1. orthorhombic Ni2Co4Nb5Ti (space group No. 44): BEEF-vdW (remark: doubtful: it includes the strain energy of another functional's geometry) formation energy referenced to the Immm phases of TiNb5Co6 and TiNb5Ni6 4.461 meV atom⁻¹